{"compound": "cubic Y2O3", "space_group": "Ia-3", "system": "Pd in an interstitial position (Pd_i)", "method": "hybrid DFT (HSE06)", "remark": "a further charge may be stable; a lower state may be missing; this method missed its lab check", "most positive stable charge [e]": 4}
{"compound": "ordered Ge0.25Si0.75", "space_group": "P-4m2", "system": "Au at the Ge position (Au_Ge), atomically ordered alloy", "method": "r2SCAN with HSE06 band edges", "remark": "this method missed its lab check", "most positive stable charge [e]": 1, "minimum stable charge q_min [e]": -1}
{"compound": "monoclinic ZrO2", "space_group": "P2_1/c", "system": "Ca at the Zr position (Ca_Zr)", "method": "r2SCAN with HSE06 band edges", "remark": "a further charge may be stable", "most positive stable charge [e]": 0.00, "minimum stable charge q_min [e]": -2}
{"compound": "YAG (Y3Al5O12)", "system": "W in an interstitial position (W_i)", "method": "r2SCAN with HSE06 band edges", "remark": "a lower state may be missing; a further charge may be stable", "most positive stable charge [e]": 6, "minimum stable charge q_min [e]": 0.00}
{"compound": "CuAu-ordered Ga0.5Al0.5As", "system": "B at the As position (B_As), atomically ordered alloy", "method": "r2SCAN with HSE06 band edges", "remark": "a further charge may be stable", "most positive stable charge [e]": 0.00, "minimum stable charge q_min [e]": -2}
{"compound": "ordered Hf0.5Zr0.5O2", "space_group": "Cmmm", "system": "Na at the Zr position (Na_Zr)", "method": "DD-RSH-CAM", "most positive stable charge [e]": 1, "minimum stable charge q_min [e]": -3}
{"compound": "ZnInGaO4", "space_group": "R3m", "system": "Cd at the In position (Cd_In)", "method": "r2SCAN with HSE06 band edges", "remark": "a further charge may be stable; this method missed its lab check", "most positive stable charge [e]": 0.00, "minimum stable charge q_min [e]": -1}
{"compound": "C", "space_group": "Fd-3m", "system": "interstitial Ti", "method": "r2SCAN with HSE06 band edges", "remark": "a lower state may be missing", "most positive stable charge [e]": 2, "minimum stable charge q_min [e]": -2}
{"compound": "corundum (Al2O3)", "system": "Ti in an interstitial position (Ti_i)", "method": "r2SCAN with HSE06 band edges", "remark": "a lower state may be missing; the guest may have taken a host atom's site; a further charge may be stable", "most positive stable charge [e]": 4}
{"compound": "MgO", "system": "Pb at the Mg position (Pb_Mg)", "method": "DD-RSH-CAM", "remark": "a further charge may be stable", "most positive stable charge [e]": 2, "minimum stable charge q_min [e]": 0.00}
{"compound": "2H-WSe2", "system": "In at the W position (In_W)", "method": "hybrid DFT (HSE06)", "remark": "not checked against measurements", "most positive stable charge [e]": 0.00, "minimum stable charge q_min [e]": -2}
{"compound": "tetragonal PbTiO3", "space_group": "P4mm", "system": "S at the O position (S_O), Wyckoff 1b site, 1-fold coordinated by Ti, mean neighbour distance 1.76 Å", "method": "hybrid DFT (HSE06)", "remark": "a further charge may be stable", "most positive stable charge [e]": 6, "minimum stable charge q_min [e]": 0.00}
{"compound": "HfSiO4", "space_group": "I41/amd", "system": "H on O's site", "method": "r2SCAN with HSE06 band edges", "remark": "the carriers may be the host's own; a further charge may be stable; this method missed its lab check", "most positive stable charge [e]": 1, "minimum stable charge q_min [e]": -1}
{"compound": "tetragonal SnO", "system": "Ti at the Sn position (Ti_Sn)", "method": "hybrid DFT (HSE06)", "remark": "a further charge may be stable; this method missed its lab check", "most positive stable charge [e]": 1, "minimum stable charge q_min [e]": 0.00}
{"compound": "2H-MoS2", "space_group": "P63/mmc", "system": "interstitial Na", "method": "DD-RSH-CAM", "remark": "a lower state may be missing; this method missed its lab check", "most positive stable charge [e]": 1, "minimum stable charge q_min [e]": 0.00}
{"compound": "cubic SrTiO3", "system": "Mg at the Ti position (Mg_Ti)", "method": "hybrid DFT (HSE06)", "remark": "a further charge may be stable", "most positive stable charge [e]": 0.00, "minimum stable charge q_min [e]": -2}